| Crystal | Space group | Functional | Cell volume per atom [Å3/atom] |
|---|---|---|---|
| SrIr3Ge2 | P6/mmm | DFT-r2SCAN | 18 |